DFT results

Au2HgSiTe4 in I-42m was studied in DFT-LDA (remark: doubtful), where its VRH shear modulus G equals 16.95 GPa, its Hill Young's modulus EH equals 46.52 GPa, its elastic stiffness coefficient c11 equals 74.57 GPa, its elastic stiffness coefficient c12 equals 54.80 GPa, its elastic stiffness coefficient c13 equals 54.54 GPa and its elastic stiffness coefficient c33 equals 69.71 GPa.